Computed values

## surface-bound CH$_{3}$C on (210)-oriented TiSi (silicon termination, axial lengths b < c < a)
r2SCAN+rVV10//rev-vdW-DF2 results
remark: the same calculation in rev-vdW-DF2 missed its lab check
formation energy (reference species: CH$_{4}$(g), H$_{2}$(g)): 1.85 eV

## Ru(0001) (bare) versus SiOCH, represented by methylated amorphous SiO$_{2}$ with 2.8 Si–CH$_{3}$ and 1.4 OH per nm², initial uptake of tricarbonyl(trimethylenemethane)ruthenium after the inhibitor 3-hexyne (100 Pa; a layer with a one-molecule gap in each cell wherever it stays), P$_{prec}$ = 10 Pa
transition-state theory on rev-vdW-DF2//r2SCAN+rVV10 (no better than guessing on published processes) results
remark: this method missed its lab check on sticking probabilities; first steps on ideal surfaces, not a film's selectivity; one patch of a glass that a learned potential made; the limits are for a further step that takes 1 s or no time; the slab may have a lower form; this approach missed its lab check on selectivity; uptake on Ru(0001) is rough; uptake on SiOCH may be too low
lower bound on log10 of the ratio of uptake rates, Ru(0001) to SiOCH, at 250 °C: -3.8
lower bound on log10 of the ratio of uptake rates, Ru(0001) to SiOCH, at 350 °C: -3.3
upper limit of log10 of the uptake rate on Ru(0001) over that on SiOCH at 250 °C: -1.4
upper limit of log10 of the uptake rate on Ru(0001) over that on SiOCH at 350 °C: 0.9